According to HSE06-D3(BJ)//r²SCAN+rVV10, the etch step F2(g) → F (near the surface, with no covalent bond to it) + F (on the site's own Si), with none of the surface's bonds parted, where F isn't free, but shares its unpaired electron with O, 2.1 Å away (the first reaction of F2 near the Si-O back bond of (*O)3SiF) on α-cristobalite SiO2(101) with 4.9 single Si-OH groups per nm² (in-plane supercell area: 1.63 nm2) (remark: not checked against measurements) has an energy of adsorption before the reaction step (negative if bound) of -0.08 eV.

According to RPBE//r²SCAN+rVV10, the etch step (*Ge)SiH(OH)2 + HF(g) → *GeH + SiHF(OH)2(g) (HF breaking the last Si-Ge back bond) on Ge(111) with a monolayer of H (one on each outermost Ge atom) (lateral cell size: 1.25 nm²) (remark: not checked against measurements) has an energy change on adsorption of the intact reactant (negative if bound) of -0.21 eV, an energy of the separated products relative to the separated reactants of -1.39 eV, a reaction energy from separated reactants to adsorbed products of -1.27 eV and a desorption energy of the gas-phase product of -0.12 eV.